* V₂N (#162), interstitial H atom, most stable site, H next to 6 V and 2 N: DFT (r2SCAN) vibrational energy ħω of H in the fixed host (lowest of three modes) 91 meV, vibrational energy ħω of H in the fixed host (middle of three modes) 91 meV, vibrational energy ħω of H in the fixed host (highest of three modes) 160 meV
* Fe (#229), H–vacancy complex, ferromagnetic, H next to 5 Fe: RPBE vibrational energy ħω of H in the fixed host (lowest of three modes) 58 meV, vibrational energy ħω of H in the fixed host (middle of three modes) 58 meV, vibrational energy ħω of H in the fixed host (highest of three modes) 155 meV
* TiSi₂ (#70), bound H–vacancy pair, with the vacancy on the Si site,, H next to 1 Si and 2 Ti: DFT (r2SCAN) vibrational energy ħω of H in the fixed host (lowest of three modes) 71 meV, vibrational energy ħω of H in the fixed host (middle of three modes) 115 meV, vibrational energy ħω of H in the fixed host (highest of three modes) 158 meV
* VSi2 (P6222), H migration by the interstitial mechanism, at the highest saddle for diffusion along [001], H next to 1 V and 3 Si: DFT (r2SCAN) vibrational energy ħω of H in the fixed host (lower of two modes across the path) 147 meV, vibrational energy ħω of H in the fixed host (higher of two modes across the path) 217 meV
* TiN (#225), interstitial H atom, another low site, H next to 1 N, 1.00 Å from the nearest ideal N site: DFT (r2SCAN) vibrational energy ħω of H in the fixed host (lowest of three modes) 147 meV, vibrational energy ħω of H in the fixed host (middle of three modes) 147 meV, vibrational energy ħω of H in the fixed host (highest of three modes) 340 meV
* Mo₃Si (#223), interstitial H atom, most stable site, H next to 4 Mo: DFT (r2SCAN) vibrational energy ħω of H in the fixed host (lowest of three modes) 158 meV, vibrational energy ħω of H in the fixed host (middle of three modes) 158 meV, vibrational energy ħω of H in the fixed host (highest of three modes) 229 meV
* TaC (#225), interstitial H atom, most stable site, H next to 1 C: DFT (r2SCAN) vibrational energy ħω of H in the fixed host (lowest of three modes) 141 meV, vibrational energy ħω of H in the fixed host (middle of three modes) 141 meV, vibrational energy ħω of H in the fixed host (highest of three modes) 300 meV
* Al₃Ni₂ (#164), bound H–vacancy pair, with the vacancy on the Al site,, the lowest of the inequivalent Al sites, H next to 1 Ni: DFT (r2SCAN) vibrational energy ħω of H in the fixed host (lowest of three modes) 38 meV, vibrational energy ħω of H in the fixed host (middle of three modes) 38 meV, vibrational energy ħω of H in the fixed host (highest of three modes) 232 meV
* Ti2AlC (P63/mmc), H migration by the interstitial mechanism, at the highest saddle for diffusion in three dimensions, H next to 1 C: DFT (r2SCAN) vibrational energy ħω of H in the fixed host (lower of two modes across the path) 272 meV, vibrational energy ħω of H in the fixed host (higher of two modes across the path) 301 meV
* Nb₂N (#162), interstitial H atom, most stable site, H next to 6 Nb and 2 N: DFT (r2SCAN) vibrational energy ħω of H in the fixed host (lowest of three modes) 74 meV, vibrational energy ħω of H in the fixed host (middle of three modes) 74 meV, vibrational energy ħω of H in the fixed host (highest of three modes) 143 meV
* Al₂Cu (#140), interstitial H atom, another low site, H next to 2 Al, 1.40 Å from the nearest ideal Al site: DFT (r2SCAN) vibrational energy ħω of H in the fixed host (lowest of three modes) 61 meV, vibrational energy ħω of H in the fixed host (middle of three modes) 64 meV, vibrational energy ħω of H in the fixed host (highest of three modes) 247 meV
* MoN (#62), interstitial H atom, another low site, H next to 1 N, 1.08 Å from the nearest ideal N site: DFT (r2SCAN) vibrational energy ħω of H in the fixed host (lowest of three modes) 85 meV, vibrational energy ħω of H in the fixed host (middle of three modes) 106 meV, vibrational energy ħω of H in the fixed host (highest of three modes) 328 meV